Relaxed structures from a DFT study of interstitial Hf at the 30° Shockley partial in Si (Fd-3m)

They can include metastable forms and reference structures, such as a clean host or a free molecule. Learned potentials proposed many of the starting structures, and made any amorphous part.

The defect in the dipole's cell (HfSi576), relaxed in r2SCAN:
577
Lattice="20.5541 -18.8822 0.9265 19.5229 18.8822 -0.7957 0 0 15.3992" pbc="T T T"
Si 11.993 9.027 -0.316
Si 27.567 9.818 -0.271
Si 16.498 5.888 -0.155
Si 25.38 6.673 -0.177
Si 25.36 9.021 -0.189
Si 14.229 9.819 -0.213
Si 14.253 12.191 -0.2
Si 16.549 3.532 -0.085
Si 23.223 3.53 -0.067
Si 23.171 5.883 -0.126
Si 18.723 6.668 -0.126
Si 18.705 9.025 -0.146
Si 20.929 9.807 -0.141
Si 20.938 12.164 -0.116
Si 23.158 12.95 -0.14
Si 16.497 12.962 -0.132
Si 16.55 15.322 -0.068
Si 23.194 15.306 -0.078
Si 21.016 2.741 -0.043
Si 18.796 16.11 -0.036
Si 12.38 -0.413 0.139
Si 18.917 -0.398 0.083
Si 14.551 0.388 0.068
Si 21.123 0.388 0.064
Si 27.711 0.461 0.109
Si 12.421 -2.781 0.263
Si 25.741 -2.752 0.277
Si 28.084 -6.67 0.414
Si 10.287 -6.039 0.431
Si 10.283 -3.73 0.431
Si 8.047 -6.732 0.548
Si 30.323 -5.859 0.529
Si 30.341 -3.48 0.488
Si 5.878 -2.774 0.662
Si 32.585 -2.69 0.814
Si 5.957 -0.393 0.836
Si 3.795 0.41 0.922
Si 39.538 -0.404 1.039
Si 37.34 0.399 1.077
Si 32.796 -0.348 1.235
Si 4.064 2.764 1.153
Si 6.332 3.528 1.238
Si 6.375 5.893 1.317
Si 33.105 3.605 1.431
Si 33.125 5.944 1.476
Si 8.624 6.644 1.518
Si 28.685 6.741 1.632
Si 28.679 9.072 1.64
Si 10.878 9.829 1.586
Si 9.187 -0.626 1.711
Si 10.95 2.692 1.679
Si 30.891 2.882 1.654
Si 13.136 5.878 1.68
Si 26.493 5.911 1.748
Si 15.355 9.033 1.725
Si 24.251 9.802 1.745
Si 13.173 3.515 1.762
Si 26.531 3.56 1.806
Si 19.84 5.882 1.809
Si 15.366 6.67 1.753
Si 22.057 6.666 1.799
Si 22.035 9.018 1.782
Si 17.588 9.812 1.774
Si 17.606 12.172 1.795
Si 24.252 12.15 1.767
Si 19.836 12.954 1.816
Si 17.678 2.744 1.863
Si 24.337 2.751 1.866
Si 19.894 3.527 1.87
Si 19.888 15.312 1.881
Si 22.114 16.108 1.869
Si 15.597 -0.401 2.042
Si 22.24 -0.402 2.002
Si 28.834 -0.399 2
Si 11.246 0.366 2.035
Si 17.803 0.392 2.005
Si 24.431 0.396 1.989
Si 17.964 -16.119 2.086
Si 20.189 -15.322 2.069
Si 20.235 -12.965 2.144
Si 20.169 -3.538 2.12
Si 15.723 -2.755 2.129
Si 22.384 -2.755 2.131
Si 15.815 -12.161 2.199
Si 22.465 -12.181 2.163
Si 15.817 -9.812 2.226
Si 22.481 -9.821 2.196
Si 18.032 -9.029 2.19
Si 24.714 -9.044 2.246
Si 18.009 -6.676 2.18
Si 24.702 -6.682 2.228
Si 13.568 -5.907 2.24
Si 20.226 -5.892 2.173
Si 13.525 -3.554 2.19
Si 26.896 -3.534 2.236
Si 11.384 -9.065 2.347
Si 26.934 -5.896 2.31
Si 9.17 -2.886 2.322
Si 29.125 -2.725 2.327
Si 30.886 0.622 2.266
Si 29.2 -9.856 2.406
Si 11.373 -6.727 2.368
Si 31.455 -6.676 2.475
Si 6.941 -5.958 2.493
Si 6.961 -3.619 2.537
Si 33.698 -5.897 2.646
Si 33.746 -3.529 2.708
Si 7.256 0.363 2.689
Si 36.017 -2.77 2.798
Si 2.726 -0.406 2.836
Si 0.539 0.4 2.877
Si 36.297 -0.417 3.007
Si 34.13 0.376 3.08
Si 7.477 2.704 3.146
Si 34.198 2.755 3.298
Si 32.024 6.717 3.422
Si 9.747 3.43 3.535
Si 9.752 5.821 3.477
Si 11.995 9.022 3.536
Si 29.796 3.719 3.557
Si 29.784 6.028 3.553
Si 11.988 6.643 3.58
Si 14.232 9.812 3.639
Si 27.574 9.823 3.59
Si 14.317 2.735 3.728
Si 27.655 2.773 3.721
Si 16.493 5.885 3.696
Si 23.174 5.889 3.727
Si 18.719 6.667 3.725
Si 25.382 6.685 3.677
Si 18.704 9.025 3.703
Si 25.361 9.034 3.664
Si 20.929 9.809 3.709
Si 14.257 12.18 3.653
Si 20.944 12.166 3.732
Si 16.499 12.953 3.724
Si 23.166 12.954 3.707
Si 21.019 2.745 3.808
Si 16.542 3.527 3.767
Si 23.225 3.535 3.787
Si 16.558 15.311 3.793
Si 23.215 15.311 3.767
Si 18.797 16.106 3.821
Si 18.942 -0.396 3.93
Si 25.522 -0.399 3.938
Si 14.441 0.385 3.95
Si 21.14 0.392 3.919
Si 27.696 0.404 3.88
Si 21.279 -16.115 3.984
Si 16.88 -15.316 4.033
Si 23.52 -15.322 4.013
Si 19.049 -2.75 4.033
Si 12.227 -0.43 4.045
Si 16.914 -12.96 4.104
Si 23.574 -12.963 4.09
Si 19.133 -12.173 4.078
Si 19.141 -9.817 4.111
Si 21.365 -9.034 4.117
Si 21.345 -6.678 4.106
Si 16.898 -5.893 4.105
Si 23.571 -5.899 4.137
Si 16.843 -3.541 4.054
Si 23.52 -3.543 4.076
Si 12.414 -2.776 4.121
Si 25.74 -2.748 4.121
Si 25.816 -12.189 4.159
Si 12.505 -9.834 4.242
Si 25.841 -9.822 4.184
Si 14.71 -9.03 4.161
Si 14.689 -6.681 4.154
Si 28.082 -9.043 4.302
Si 28.091 -6.664 4.257
Si 10.243 -5.914 4.29
Si 10.224 -3.554 4.296
Si 30.35 -3.461 4.305
Si 8.041 -6.717 4.407
Si 30.331 -5.848 4.357
Si 5.92 -2.795 4.506
Si 32.638 -2.733 4.634
Si 6.132 -0.432 4.628
Si 3.925 0.391 4.73
Si 30.947 0.62 4.721
Si 39.528 -0.409 4.921
Si 33.008 -0.402 4.975
Si 37.35 0.397 4.968
Si 4.083 2.755 4.994
Si 6.346 3.518 5.072
Si 33.138 3.612 5.245
Si 6.383 5.887 5.158
Si 33.138 5.949 5.319
Si 30.937 2.869 5.385
Si 8.63 6.644 5.363
Si 10.874 9.839 5.432
Si 10.922 2.678 5.544
Si 13.127 5.865 5.534
Si 28.692 6.728 5.512
Si 28.683 9.063 5.506
Si 13.158 3.498 5.617
Si 26.537 3.554 5.638
Si 26.495 5.907 5.595
Si 15.36 6.66 5.605
Si 15.356 9.023 5.576
Si 22.033 9.02 5.633
Si 17.589 9.806 5.626
Si 24.247 9.807 5.597
Si 17.612 12.165 5.647
Si 24.245 12.152 5.623
Si 29.012 -0.356 5.713
Si 17.681 2.746 5.712
Si 24.341 2.75 5.718
Si 19.895 3.53 5.721
Si 19.84 5.885 5.659
Si 22.057 6.667 5.651
Si 19.842 12.953 5.665
Si 19.901 15.31 5.727
Si 22.127 16.109 5.712
Si 17.823 0.394 5.835
Si 17.961 -16.116 5.938
Si 20.186 -15.316 5.923
Si 15.629 -0.401 5.852
Si 22.242 -0.401 5.868
Si 24.437 0.396 5.851
Si 20.235 -12.96 5.996
Si 15.824 -12.155 6.043
Si 22.465 -12.173 6.015
Si 22.484 -9.814 6.046
Si 18.035 -9.026 6.041
Si 18.01 -6.674 6.033
Si 20.226 -5.891 6.024
Si 13.531 -3.557 6.04
Si 20.169 -3.537 5.97
Si 15.728 -2.755 5.972
Si 22.383 -2.753 5.979
Si 11.09 0.346 5.986
Si 15.82 -9.807 6.076
Si 24.718 -9.034 6.096
Si 24.712 -6.67 6.075
Si 13.573 -5.91 6.083
Si 26.92 -3.512 6.076
Si 11.384 -9.068 6.172
Si 11.376 -6.732 6.17
Si 26.947 -5.88 6.151
Si 29.157 -2.69 6.151
Si 29.201 -9.856 6.252
Si 31.45 -6.66 6.318
Si 9.143 -2.875 6.302
Si 6.935 -5.96 6.357
Si 6.942 -3.623 6.422
Si 33.7 -5.907 6.498
Si 33.75 -3.544 6.564
Si 36.012 -2.77 6.65
Si 2.783 -0.404 6.644
Si 7.092 0.393 6.643
Si 0.592 0.399 6.703
Si 36.233 -0.409 6.87
Si 34.057 0.417 6.924
Si 9.142 -0.623 6.957
Si 7.448 2.723 7.016
Si 34.176 2.776 7.145
Si 9.745 5.828 7.33
Si 32.027 6.716 7.266
Si 9.731 3.44 7.391
Si 29.857 3.56 7.384
Si 29.826 5.913 7.391
Si 11.983 6.646 7.428
Si 11.994 9.025 7.379
Si 27.571 9.812 7.445
Si 16.497 5.889 7.547
Si 25.378 6.684 7.52
Si 25.358 9.028 7.51
Si 14.234 9.807 7.489
Si 14.263 12.173 7.501
Si 27.829 0.439 7.611
Si 14.329 2.734 7.576
Si 27.664 2.79 7.557
Si 16.547 3.533 7.617
Si 23.226 3.531 7.637
Si 23.172 5.885 7.577
Si 18.722 6.669 7.576
Si 18.704 9.026 7.557
Si 20.927 9.809 7.562
Si 20.937 12.165 7.587
Si 16.504 12.954 7.571
Si 23.156 12.952 7.562
Si 16.57 15.314 7.637
Si 23.192 15.308 7.626
Si 21.018 2.743 7.659
Si 18.81 16.108 7.665
Si 21.288 -16.115 7.829
Si 12.377 -0.414 7.84
Si 18.919 -0.397 7.79
Si 25.626 -0.393 7.754
Si 14.548 0.387 7.771
Si 21.125 0.389 7.777
Si 16.87 -15.315 7.884
Si 23.529 -15.323 7.854
Si 23.579 -12.964 7.935
Si 19.132 -12.173 7.93
Si 16.839 -3.538 7.907
Si 23.523 -3.534 7.92
Si 19.047 -2.75 7.885
Si 16.911 -12.959 7.954
Si 25.822 -12.194 8.003
Si 19.143 -9.816 7.961
Si 25.843 -9.824 8.03
Si 14.705 -9.034 8.011
Si 21.367 -9.032 7.968
Si 14.68 -6.685 8.007
Si 21.351 -6.674 7.954
Si 16.89 -5.892 7.957
Si 23.577 -5.892 7.983
Si 12.42 -2.781 7.965
Si 25.749 -2.745 7.956
Si 12.491 -9.82 8.091
Si 28.082 -9.042 8.149
Si 28.088 -6.66 8.104
Si 10.286 -6.038 8.133
Si 10.282 -3.729 8.133
Si 30.349 -3.437 8.15
Si 30.323 -5.833 8.203
Si 8.049 -6.736 8.257
Si 5.877 -2.772 8.366
Si 32.631 -2.724 8.48
Si 5.954 -0.391 8.541
Si 3.792 0.41 8.629
Si 39.561 -0.407 8.75
Si 32.922 -0.387 8.791
Si 37.371 0.396 8.793
Si 4.064 2.764 8.855
Si 6.332 3.529 8.938
Si 6.375 5.894 9.016
Si 33.111 3.593 9.112
Si 33.128 5.934 9.167
Si 8.624 6.646 9.217
Si 30.907 2.836 9.338
Si 28.716 6.683 9.34
Si 28.694 9.03 9.344
Si 10.876 9.835 9.277
Si 9.185 -0.625 9.412
Si 10.949 2.693 9.379
Si 13.135 5.878 9.38
Si 26.501 5.914 9.43
Si 15.355 9.032 9.431
Si 24.25 9.802 9.446
Si 13.172 3.515 9.462
Si 26.543 3.571 9.478
Si 19.84 5.882 9.51
Si 15.365 6.669 9.457
Si 22.057 6.666 9.5
Si 22.035 9.019 9.483
Si 17.587 9.811 9.478
Si 17.605 12.171 9.502
Si 24.251 12.15 9.469
Si 19.835 12.955 9.52
Si 28.849 -0.35 9.585
Si 17.678 2.744 9.564
Si 24.356 2.746 9.561
Si 19.895 3.527 9.571
Si 19.885 15.312 9.588
Si 22.112 16.108 9.574
Si 15.596 -0.402 9.743
Si 22.285 -0.397 9.697
Si 11.244 0.366 9.736
Si 17.8 0.391 9.708
Si 24.5 0.391 9.675
Si 31.043 0.56 9.744
Si 17.962 -16.117 9.784
Si 20.187 -15.32 9.769
Si 20.236 -12.963 9.845
Si 20.177 -3.535 9.818
Si 15.723 -2.756 9.829
Si 22.395 -2.75 9.828
Si 15.817 -12.164 9.895
Si 22.466 -12.179 9.863
Si 15.817 -9.814 9.925
Si 22.482 -9.82 9.895
Si 18.033 -9.029 9.889
Si 24.715 -9.041 9.944
Si 18.012 -6.675 9.879
Si 24.701 -6.679 9.925
Si 13.568 -5.91 9.941
Si 20.23 -5.89 9.871
Si 13.525 -3.556 9.891
Si 26.866 -3.531 9.93
Si 11.386 -9.071 10.047
Si 26.934 -5.895 9.999
Si 9.168 -2.885 10.024
Si 29.074 -2.711 9.966
Si 29.199 -9.852 10.102
Si 11.373 -6.732 10.068
Si 31.461 -6.663 10.148
Si 6.941 -5.956 10.195
Si 6.96 -3.618 10.24
Si 33.709 -5.907 10.344
Si 33.765 -3.543 10.386
Si 7.256 0.365 10.391
Si 36.023 -2.762 10.489
Si 2.723 -0.406 10.546
Si 0.535 0.399 10.593
Si 36.273 -0.407 10.706
Si 34.1 0.404 10.716
Si 7.477 2.706 10.846
Si 34.181 2.77 11.001
Si 32.026 6.699 11.118
Si 9.746 3.432 11.234
Si 9.751 5.824 11.176
Si 11.993 9.029 11.232
Si 29.842 3.596 11.293
Si 29.813 5.934 11.268
Si 11.986 6.647 11.277
Si 14.229 9.818 11.344
Si 27.58 9.81 11.28
Si 14.317 2.735 11.428
Si 27.651 2.812 11.394
Si 16.493 5.884 11.398
Si 23.18 5.885 11.422
Si 18.718 6.667 11.425
Si 25.389 6.678 11.368
Si 18.704 9.024 11.405
Si 25.365 9.027 11.36
Si 20.928 9.809 11.41
Si 14.25 12.189 11.364
Si 20.943 12.166 11.434
Si 16.493 12.96 11.427
Si 23.165 12.952 11.409
Si 21.026 2.743 11.504
Si 16.542 3.526 11.467
Si 23.233 3.531 11.479
Si 16.539 15.321 11.499
Si 23.214 15.31 11.47
Si 18.783 16.109 11.525
Si 18.953 -0.397 11.624
Si 25.602 -0.396 11.631
Si 14.438 0.385 11.649
Si 21.157 0.39 11.608
Si 27.769 0.485 11.551
Si 21.275 -16.115 11.686
Si 16.871 -15.316 11.734
Si 23.517 -15.322 11.714
Si 19.053 -2.751 11.731
Si 12.226 -0.431 11.744
Si 16.909 -12.961 11.805
Si 23.572 -12.964 11.791
Si 19.13 -12.174 11.779
Si 19.141 -9.817 11.811
Si 21.365 -9.033 11.817
Si 21.348 -6.675 11.805
Si 16.898 -5.896 11.805
Si 23.575 -5.894 11.837
Si 16.845 -3.543 11.753
Si 23.523 -3.534 11.779
Si 12.414 -2.777 11.821
Si 25.747 -2.746 11.832
Hf 30.361 -0.923 11.806
Si 25.814 -12.191 11.859
Si 12.503 -9.848 11.94
Si 25.836 -9.824 11.883
Si 14.708 -9.039 11.861
Si 14.689 -6.688 11.853
Si 28.078 -9.051 12.002
Si 28.064 -6.671 11.959
Si 10.243 -5.917 11.988
Si 10.224 -3.556 11.995
Si 8.044 -6.726 12.101
Si 30.32 -5.913 12.053
Si 30.318 -3.549 12.087
Si 5.918 -2.793 12.206
Si 32.646 -2.721 12.291
Si 6.133 -0.431 12.329
Si 3.926 0.391 12.434
Si 32.892 -0.361 12.581
Si 39.493 -0.405 12.63
Si 37.301 0.401 12.682
Si 4.082 2.755 12.694
Si 6.345 3.518 12.772
Si 6.383 5.887 12.858
Si 33.104 3.583 12.97
Si 33.122 5.927 13.022
Si 8.629 6.643 13.063
Si 10.874 9.835 13.132
Si 10.922 2.679 13.243
Si 30.926 2.746 13.197
Si 13.126 5.868 13.232
Si 28.699 6.711 13.196
Si 28.686 9.049 13.193
Si 13.158 3.5 13.315
Si 26.535 3.552 13.336
Si 26.497 5.902 13.291
Si 15.359 6.662 13.305
Si 22.059 6.664 13.345
Si 15.353 9.026 13.278
Si 22.035 9.017 13.33
Si 17.587 9.808 13.325
Si 24.25 9.798 13.295
Si 24.248 12.146 13.322
Si 17.608 12.168 13.346
Si 17.683 2.744 13.409
Si 24.342 2.748 13.414
Si 19.898 3.528 13.416
Si 19.843 5.882 13.356
Si 19.838 12.954 13.365
Si 19.892 15.312 13.428
Si 22.121 16.109 13.412
Si 15.63 -0.403 13.547
Si 17.826 0.392 13.527
Si 24.458 0.394 13.532
Si 17.949 -16.115 13.641
Si 20.178 -15.319 13.623
Si 22.257 -0.401 13.555
Si 28.783 -0.337 13.636
Si 20.23 -12.962 13.697
Si 15.812 -12.17 13.747
Si 22.46 -12.176 13.716
Si 22.48 -9.818 13.746
Si 18.03 -9.032 13.741
Si 18.008 -6.678 13.732
Si 20.225 -5.893 13.724
Si 13.532 -3.559 13.738
Si 20.17 -3.538 13.67
Si 15.728 -2.756 13.67
Si 22.385 -2.754 13.682
Si 11.092 0.347 13.684
Si 15.814 -9.818 13.777
Si 24.713 -9.04 13.797
Si 24.703 -6.677 13.779
Si 13.573 -5.912 13.782
Si 26.899 -3.529 13.788
Si 11.385 -9.074 13.868
Si 11.377 -6.737 13.867
Si 26.937 -5.891 13.863
Si 29.126 -2.726 13.944
Si 29.199 -9.856 13.955
Si 31.448 -6.665 14.037
Si 6.935 -5.961 14.048
Si 9.144 -2.876 14
Si 31.102 0.524 13.987
Si 6.943 -3.624 14.117
Si 33.684 -5.873 14.199
Si 33.704 -3.491 14.279
Si 35.979 -2.747 14.35
Si 2.776 -0.404 14.342
Si 7.096 0.393 14.341
Si 0.581 0.399 14.399
Si 36.126 -0.383 14.572
Si 9.145 -0.623 14.655
Si 33.886 0.44 14.688
Si 7.449 2.723 14.716
Si 34.162 2.786 14.873
Si 9.745 5.829 15.031
Si 32.019 6.715 14.97
Si 9.732 3.44 15.09
Si 29.83 3.608 15.11
Si 29.804 5.949 15.108
Si 11.984 6.647 15.128
Si 14.33 2.735 15.274
Si 27.643 2.807 15.273
Si 21.286 -16.116 15.527
Si 25.546 -0.403 15.484
Si 16.863 -15.319 15.592
Si 23.526 -15.325 15.553
Si 23.577 -12.966 15.634
Si 19.126 -12.175 15.631
Si 16.837 -3.539 15.605
Si 23.518 -3.54 15.627
Si 19.045 -2.751 15.583
Si 16.905 -12.963 15.658
Si 25.82 -12.197 15.703
Si 19.14 -9.819 15.661
Si 25.84 -9.829 15.732
Si 14.703 -9.035 15.711
Si 21.364 -9.035 15.668
Si 14.679 -6.685 15.705
Si 21.347 -6.678 15.655
Si 16.89 -5.893 15.656
Si 23.572 -5.897 15.688
Si 12.49 -9.821 15.791
Si 28.079 -9.048 15.853
